Computed values

Crystal	Space group	Case	Method	Result
GeSi3Ta2Ti2	Pm	Ga on the Ge site, site fraction 1/4	PBE	N(E) within ~0.4 eV of E_F 0.610 states/eV per atom
Pt2S2Se4Sn	C2	sheet, 1L nanosheet	PBEsol	IP 5.96 eV